When In2AlN3 (I-4m2) (under biaxial strain of +1.5% in the (001) plane, other dimensions fixed) is calculated with r²SCAN, the E(ε) − E(0) is 6.130 meV/atom and the average in-plane normal stress (+ tensile, − compressive) is 4.912 GPa. We ran vdW-DF on PbCl3 (Fm-3m) and found that its density of states N(E) averaged over approximately EF ± 0.4 eV is 1.652 states/eV per atom. We ran SCAN on ZnAlAsS (R3m) and found that its calculated min. direct gap is 1.752 eV. We ran EAM (force field) on L12 Au3Cu (ε_biax = -2% in the (110) plane) and found that its lowest ω_opt(Γ) (< 0 if imaginary) is 75.65 1/cm. We ran r²SCAN on SrGeN2O8 (C2/m) and found that its calculated density is 4.084 g/cm3, its average nearest-neighbor distance ⟨dNN⟩ is 1.507 Å, its cell length a is 7.432 Å, its b-axis lattice constant is 4.805 Å, its unit-cell parameter c is 7.260 Å and its conventional unit cell angle β is 97.19 deg. We ran PET-MAD-S 1.6 (machine-learned potential) on TaMoC2 (P-6) and found that its bulk elastic modulus is 285 GPa. We ran HSE on ZrNbSe4 (I-4m2) (-0.5% [001] uniaxial strain) and found that its calculated bandgap energy is 0.00 eV. We ran HSE on rock-salt tantalum carbide (Fm-3m) (uniaxial [111] strain of +3%, laterally clamped) and found that its density of states N(E) averaged over approximately EF ± 0.2 eV is 0.266 states/eV per atom, its average electron speed at the Fermi level is 11.31 10⁵ m/s, its E(ε) − E(0) is 18.47 meV/atom and its uniaxial stress (tension positive) is 17.70 GPa. We ran r²SCAN on CdZnSi2As4 (I-4) (+2% biaxial strain in the (100) plane) and found that its volume is 23.2 Å³ per atom. We ran PBEsol+DMFT on MnTe (manganese telluride) (Cmc2_1) and found that its largest paramagnetic-state d-shell local moment at long times is 4.779 μB and its maximum equal-time d-shell moment is 4.802 μB. We ran BEEF-vdW on Hf5Co (P4/mmm) and found that its ΔHf is -0.09 eV atom⁻¹. We ran r²SCAN on Li2Na2SeTe (P4mm) and found that its calculated density is 3.047 g/cm3, its average nearest-neighbor distance ⟨dNN⟩ is 2.690 Å, its cell length a is 4.431 Å, its unit-cell parameter c is 7.395 Å and its mean first-shell distance ⟨R⟩ for the Li site is 3.382 Å.